First-principles data

Crystal	Space group	Case	Method	Remark	Result
CsZnAgSe$_{2}$	Cmme	-	N12	-	transverse elastic wave velocity in the polycrystal 1.205 km s⁻¹; Θ$_{D}$ (elastic) 130.0 K
In$_{4}$Ga$_{2}$P$_{3}$Sb$_{3}$	Pmm2	-	HISS	-	electron effective mass 0.08 m₀
Ca$_{2}$Ta$_{2}$O$_{7}$	Fd$\bar{3}$m	pressure: 7.5 GPa	GAM	without LO-TO splitting	highest phonon wavenumber at q = 0 (without LO–TO splitting) 897 cm^-1
Rh$_{2}$Ni$_{3}$	Immm	-	LDA	-	calculated band gap 0.0 eV
Ti$_{2}$InN	R$\bar{3}$m	-	PBEsol	-	resistivity ρ at 300 K 49 uOhm cm
Ca2PbWO6	C2/m	-	r²SCAN+rVV10	-	mean atomic volume 14 Å3/atom
Hf$_{2}$ZrTi$_{3}$Al$_{6}$	C2/m	-	LAK	doubtful: it includes the strain energy of another functional's geometry	ΔH$_{f}$ -0.4 eV atom⁻¹
AgCu$_{5}$	P4/mmm	[110] axis strained uniaxially by -1.5%	EAM (force field)	-	energy difference ΔE with respect to the unstrained lattice 0.723 meV/atom; uniaxial normal stress (compression negative) -1.178 GPa
Al3BN2P2	Pm	-	PET-OMat-S (machine-learned potential)	-	lowest zone-center optical phonon frequency (negative if imaginary) 130.3 cm^-1
Zr3S4Se2	P3m1	-	HSE06+D3(BJ)	-	calculated band gap 1.3 eV
Sc$_{2}$Ni$_{5}$RhB$_{4}$	Cmmm	-	HSE06	-	mean atomic volume 11 Å3/atom
BaCd2Sb	P4mm	-	HISS	without LO-TO splitting	highest phonon wavenumber at q = 0 (without LO–TO splitting) 129 cm^-1
CdHgS$_{2}$	Pmc2$_{1}$	-	HSE06	-	ΔH$_{f}$ -0.5 eV atom⁻¹
TiVMo$_{2}$O$_{6}$	R3	+2.4% biaxial strain parallel to (0001)	r²SCAN+D3(BJ)-ATM	doubtful: the cells may be in different spin or electronic states, so their differences needn't come from the stated change	net magnetic moment μ 0.5 μ_B/atom
Cd$_{2}$ZnS$_{2}$Te	Imm2	-	Stillinger-Weber (force field)	-	polycrystalline shear modulus in the Voigt-Reuss-Hill approximation 32.85 GPa; isotropic Young's modulus in the Voigt–Reuss–Hill (VRH) scheme 84.26 GPa; ν (Hill average) 0.282; longitudinal wave velocity of the polycrystalline aggregate 4.587 km s⁻¹; transverse elastic wave velocity in the polycrystal 2.526 km s⁻¹; Θ$_{D}$ (elastic) 283.3 K
TiTaNiAu	P4mm	-	r²SCAN-L	-	ΔH$_{f}$ -0.3 eV atom⁻¹